Computed values

1. Y$_{2}$Al$_{2}$SiGe (Amm2), 1 + 1 superlattice: DFT (PBE) calculated band gap 0.00 eV